Simulation summary

With r2SCAN, we obtain for VBO4 (I41/amd) a formation energy from the elements of -2.3 eV per atom. With r²SCAN+rVV10, we obtain for Zr2N2S (P-3m1) a formation energy from the elements of -2.0 eV per atom. Calculations on Ir₃CaSr₂ (P6₃/mmc, No. 194) with r2SCAN yield a formation energy from the elements of -0.2 eV per atom. Calculations on antiperovskite La3AlN (Pm-3m) with PBE yield a formation energy from the elements of -0.7 eV per atom. With HSE06+D3, we obtain for TiZrSe₄ (P2/m, No. 10) a formation energy from the elements of -1.4 eV per atom. With PBE, we obtain for Be₂B₃ (I4̄, No. 82) a formation energy from the elements of 0.0 eV per atom. Calculations on Na₇K₅O₆ (C2, No. 5) with r2SCAN yield a formation energy from the elements of -1.2 eV per atom. Calculations on NiRbO₂ (C2/m, No. 12) with r2SCAN yield a formation energy from the elements of -1.1 eV per atom.